Crystal & Symmetry & Theory & Volume [Å³/atom] \\
\hline
cubic Zr$_3$Zn & Pm-3n & TPSS & 20.3 \\
trigonal In$_3$AlP$_2$Sb$_2$ & P3m1 & DFT-HSE06 & 28.7 \\